Simulation summary

- HfMnRhFe in F-43m: GGA-PBEsol lattice parameter a 6.083 Å, D_calc 11.57 g cm⁻³, average distance from each atom to its closest neighbor 2.634 Å
- 1T-PtS2 in P-3m1, +1% biaxial strain in the (10-10) plane: HSE06+D3 calculated min. direct gap 1.669 eV, strain energy 1.225 meV/atom, average in-plane stress (tensile positive) 1.175 GPa